Calculated properties

Calculations on a Sc atom occupying an Al lattice site complexed with an interstitial H atom in aluminum nitride (charge 0, spin 1/2, about Cs symmetry, nucleus: N with 4 Al at 1.89 to 1.93 Å and 1 H at 2.09 Å, 2.09 Å from the atom with the most spin, mean of 2 alike) with PBEsol on HSE06 geometries (remark: this charge is never the stable one) yield an isotropic ¹⁴N hyperfine coupling a of 9.95 MHz, an axial ¹⁴N hyperfine coupling b (A∥ = a + 2b) of 3.58 MHz, a quadrupole coupling eQVzz/h of ¹⁴N of 0.24 MHz and a net spin on the atom (in its Voronoi cell) of 0.067 electrons.
Calculations on B on Ga's site next to Fe on Ga's site in wurtzite GaN in P63mc (charge 0, spin 5/2, about C1 symmetry, nucleus: N with 3 Ga at 1.95 Å and 1 Fe at 1.96 Å, 1.96 Å from the atom with the most spin) with PBEsol on HSE06 geometries yield an isotropic ¹⁴N hyperfine coupling a of 4.72 MHz, an axial ¹⁴N hyperfine coupling b (A∥ = a + 2b) of 0.97 MHz, a quadrupole coupling eQVzz/h of ¹⁴N of -0.78 MHz and a net spin on the atom (in its Voronoi cell) of 0.210 electrons.
Calculations on a Be atom occupying a B lattice site complexed with a C atom occupying a N lattice site in hexagonal boron nitride (at the measured lattice, charge +1, spin 1/2, about Cs symmetry, nucleus: N with 2 B at 1.46 Å and 1 Be at 1.67 Å, with the most spin, mean of 2 alike) with r²SCAN on HSE06 geometries (remark: in a test radical the isotropic part was over 25% off the all-electron value) yield an isotropic ¹⁴N hyperfine coupling a of 37.4 MHz and an axial ¹⁴N hyperfine coupling b (A∥ = a + 2b) of 21.8 MHz.